DFT results

- alpha-MnTe, uniaxial strain ε = -3% along [0001]: PET-OMat-S (machine-learned potential) (remark: doubtful: it relaxed to a cell whose proportions differ from the given one's by over 8%) ΔE vs. the undeformed cell 3.720 meV/atom, uniaxial stress (+ tensile, − compressive) -1.947 GPa